First-principles data

| crystal | space group | system | functional | remark | result | lab value |
|---|---|---|---|---|---|---|
| Bi3SbSe2Te4 | Cm | - | PET-MAD-S 1.6 (machine-learned potential) | - | lowest zone-centre optic mode frequency (negative when imaginary) 34.48 cm⁻¹ | - |
| Sn3SSe5 | Cm | sheet, 4 layers | PBEsol+D3 | doubtful | E_vac − E_CBM 5.07 eV | - |
| TiO₂-II | - | (001)-oriented surface, 9.8 Å thick | HSE | - | computed smallest valence-to-conduction band gap at the same k-point 4.086 eV | bulk TiO2 (anatase, I41/amd): smallest direct gap 3.5 eV |
| MnAl₂O₄ spinel | - | - | r²SCAN+rVV10 | - | max. atomic spin moment ms 3.930 μB | ordered moment 3.3 μB (spinel, for Mn, neutron diffraction) |
| CdI2-type ZrTe₂ | - | - | r²SCAN+D3(BJ) | - | unit cell dimension a 3.985 Å; c-axis length 6.719 Å | a = 3.95 Å (CdI2 type) |
| SnO₂ | #122 | (110)-oriented surface, 10.3 Å thick | PBE+D3(BJ) | - | ionization potential (IP) 7.80 eV | SnO2 (P42/mnm): ionisation energy 7.9 eV |
| Mg4ZnO5 | R-3m | - | HSE06@PBE | - | computed band gap Eg 5.04 eV | - |
| TiSi | - | (100)-cut slab, thickness ≈ 7 Å, Hf substituted for the outermost Ti | PW91 | - | N(E) within ~0.2 eV of EF 0.573 states/eV per atom | - |
| NaAlSi | #129 | gallium dopant on an aluminum site, substitution level 1/8 | TPSS | doubtful: it includes the strain energy of another functional's geometry | substitutional energy 0.20 eV | - |
| SnSi₄Ge₄C | #8 | - | GGA-PBE | - | heat of formation 0.20 eV per atom | - |
| SnSiO₄ | #141 | - | HSE06@PBE | - | computed largest gap near EF 3.722 eV; computed E_LUMO − E_HOMO 3.722 eV | - |
| TaTe₂ | #166 | free-standing 2D crystal, 2-layer-thick film | PBE+D3(BJ) | - | energy of cleavage 0.62 J/m2 | - |
| NaSc₂AgO₄ | #12 | (010)-oriented surface, 6.4 Å thick | GGA-PBEsol | - | E_vac − E_CBM 2.04 eV | - |
| CoAl₂ | #164 | gallium dopant on an aluminum site, 25% Ga-doped | GGA-PBEsol | - | N(E) within ~0.4 eV of EF 0.655 states/eV per atom; spin polarization near the Fermi level -11.72 %; net magnetic moment of the simulation cell (spin only) 0.791 μB; max. atomic spin moment ms 0.485 μB | - |
| Ga2PSb | P3m1 | neutral Ga vacancy (next to 1 P and 3 Sb), 36-atom cell, from the pure elements | PET-OMat-S (machine-learned potential) | - | energy of formation 1.51 eV | - |
| LiIrGa2 | Fm-3m | - | optB86b-vdW | - | N(E) within ~0.2 eV of EF 0.396 states/eV per atom; average electron speed at the Fermi level 8.038 10⁵ m/s | - |